Calculated properties

formula  case  theory  remark  average reaction energy per molecule [eV]  reaction energy for refilling the vacancy left by the most weakly bound molecule [eV]
O-precovered Mo(110) (θ = 0.5 ML, threefold hollows, 2×1 structure)  full inhibitor layer of (dimethylamino)trimethylsilane (bound by SiMe3(NMe2) → SiC3H9* + C2H6N*), grafting density 1.1 molecules/nm², 1.82 nm² simulation cell  RPBE//r2SCAN+rVV10  r2SCAN+rVV10 missed its lab check on layers' densities and losses; sensitive to the site  -0.03  0.04
clean TiN(100)  full inhibitor layer of N,N-dimethylaniline (bound by PhNMe2 → C8H10N* + ½ H2), grafting density 2.2 molecules/nm², 1.78 nm² simulation cell  rev-vdW-DF2//r2SCAN+rVV10  r2SCAN+rVV10 missed its lab check on layers' densities and losses; its electronic state is in doubt  -0.57  -0.80
clean Cu(111) surface  full inhibitor layer of hexanethiol (bound by HexSH → C6H13S* + ½ H2), grafting density 6.1 molecules/nm², 1.48 nm² simulation cell  RPBE//r2SCAN+rVV10  r2SCAN+rVV10 missed its lab check on layers' densities and losses  0.17  0.87
a-SiO2 with an OH site density of 4.1 sites/nm²  full inhibitor layer of methanesulfonic acid (bound by MeSO3H + OH* → CH3SO3* + H2O), grafting density 3.4 molecules/nm², 1.45 nm² simulation cell  r2SCAN+rVV10  this method missed its lab check on layers' densities and losses; one patch of a glass that a learned potential made; the slab has a lower form  -0.19  -0.11
Si(100)-(2×1) with two H per dimer, one on each dimer atom  full inhibitor layer of 3-hexyne (bound by hexyne + H* → C6H11*), grafting density 3.4 molecules/nm², 1.18 nm² simulation cell  r2SCAN+rVV10  this method missed its lab check on layers' densities and losses; this layer may not form  -2.11  -2.05
bare Ru(0001)  full inhibitor layer of butanoic acid (bound by nPrCOOH → C4H7O2* + ½ H2), 1.57 nm² cell, 6.3 molecules per nm²  rev-vdW-DF2//r2SCAN+rVV10  r2SCAN+rVV10 missed its lab check on layers' densities and losses  -1.45  -1.21
clean W(110) surface  full inhibitor layer of 2,2,6,6-tetramethyl-3,5-heptanedione (enol) (bound by Hthd → C11H19O2* + ½ H2), grafting density 1.3 molecules/nm², 1.48 nm² simulation cell  r2SCAN+rVV10  this method missed its lab check on layers' densities and losses; this form may be reached only by further steps  -3.71  -3.73
amorphous Al2O3 with 7.2 OH per nm²  full inhibitor layer of benzoic acid (bound by PhCOOH + OH* → C7H5O2* + H2O), 1.11 nm² cell, 4.5 molecules per nm²  HSE06-D3(BJ)//r2SCAN+rVV10  r2SCAN+rVV10 missed its lab check on layers' densities and losses; one patch of a glass that a learned potential made; the slab has a lower form  -0.73  -0.73
a-HfO2 with an OH site density of 6.7 sites/nm²  full inhibitor layer of HCOOH (bound by HCOOH + OH* → CHO2* + H2O), grafting density 6.7 molecules/nm², 1.19 nm² simulation cell  ωB97M-V//r2SCAN+rVV10  r2SCAN+rVV10 missed its lab check on layers' densities and losses; one patch of a glass that a learned potential made  -0.38  0.13
β-Si3N4(0001) surface with OH and NH densities of 6.0 and 6.0 nm⁻², respectively  full inhibitor layer of butanal (bound by butanal + H* → C4H9O*), grafting density 6.0 molecules/nm², 1.50 nm² simulation cell  HSE06-D3(BJ)//r2SCAN+rVV10  r2SCAN+rVV10 missed its lab check on layers' densities and losses; the slab has a lower form; this layer may not form  -0.68  -0.33
hydroxylated monoclinic ZrO2 (-111) surface with a bridging OH density of 4.5 nm⁻²  full inhibitor layer of bis(dimethylamino)dimethylsilane (bound by SiMe2(NMe2)2 + H* → SiC4H12N* + C2H7N), grafting density 2.3 molecules/nm², 1.33 nm² simulation cell  ωB97M-V//r2SCAN+rVV10  r2SCAN+rVV10 missed its lab check on layers' densities and losses  -1.75  -1.73
model of the native oxide film on cobalt, wurtzite CoO(0001) with bridging OH at a surface density of 5.7 nm⁻²  full inhibitor layer of 3-hexyne (bound by hexyne + H* → C6H11*), grafting density 2.8 molecules/nm², 1.40 nm² simulation cell  optB88-vdW//r2SCAN+rVV10  r2SCAN+rVV10 missed its lab check on layers' densities and losses; this layer may not form; this method nearly closes the oxide's gap  -2.01  -2.16
a-TiO2 with an OH site density of 4.1 sites/nm²  full inhibitor layer of acetic acid (bound by AcOH + OH* → C2H3O2* + H2O), grafting density 4.1 molecules/nm², 1.46 nm² simulation cell  ωB97M-V//r2SCAN+rVV10  r2SCAN+rVV10 missed its lab check on layers' densities and losses; one patch of a glass that a learned potential made  -0.26  -0.22